HSE06 run on B3N3H3F3 [R-3c] finished: calculated E_gap = 7.00 eV
HSE06 run on TcPaFeO6 [P-31c] finished: calculated E_gap = 2.35 eV
HSE06 run on Mn3KCs2F12 [C2/c] finished: calculated E_gap = 3.71 eV
r2SCAN run on AuIrCa4 [C2/c] finished: calculated E_gap = 0.00 eV